Calculated properties

We ran r²SCAN+rVV10 on TiO2 (112) [I41/amd] with a NdPt2 (100) overlayer (remark: this method failed a lab check: work of separation) and found that its work per unit area to separate the interface into two free surfaces is 1.91 J/m^2. We ran r²SCAN+rVV10 on Ru (10-10) with a NbRu (111) overlayer and found that its work per unit area to separate the interface into two free surfaces is 5.21 J/m^2, its minimum atom–atom distance between film and substrate is 2.47 Å and its contact potential difference is -0.431 eV. When Ti3O (0001) with a PdSi (101) overlayer is calculated with r²SCAN+rVV10, the work per unit area to separate the interface into two free surfaces is 4.01 J/m^2, the minimum atom–atom distance between film and substrate is 2.51 Å and the contact potential difference is 0.173 eV. We ran r²SCAN+rVV10 on cubic GeTe (110) with a RbO (001) overlayer and found that its work per unit area to separate the interface into two free surfaces is 0.436 J/m^2, its minimum atom–atom distance between film and substrate is 3.79 Å and its interfacial dipole is -2.85 eV. When YOF (0001) with a CeO2 (111) overlayer is calculated with r²SCAN+rVV10, the work per unit area to separate the interface into two free surfaces is 1.45 J/m^2, the minimum atom–atom distance between film and substrate is 2.40 Å and the interfacial dipole is -0.631 eV. We ran r²SCAN+rVV10 on Si (100) with a CuInS2 (101) overlayer, lattice match 4 and found that its work per unit area to separate the interface into two free surfaces is 1.52 J/m^2, its minimum atom–atom distance between film and substrate is 2.13 Å and its interfacial dipole is 0.651 eV. We ran r²SCAN+rVV10 on BaSi2O5 (100) with an Au (111) overlayer (remark: this method failed a lab check: work of separation) and found that its work per unit area to separate the interface into two free surfaces is 0.371 J/m^2. We ran r²SCAN+rVV10 on FePd (101) with a Ru (0001) overlayer and found that its work per unit area to separate the interface into two free surfaces is 4.74 J/m^2, its minimum atom–atom distance between film and substrate is 2.64 Å and its contact potential difference is 0.453 eV.